Within DFT-r2SCAN, an O atom (bonded to 1 In and 2 Ga at 1.87 to 2.10 Å) in amorphous InGaZnO₄ cooled from the melt at 3 K/ps (quenched, defect-free, sample ID 1) (remark: such values missed their lab check; a learned potential made the glass) is found to have a ¹⁷O NMR quadrupolar coupling parameter C_Q of 6.04 MHz and a quadrupolar asymmetry of 0.28.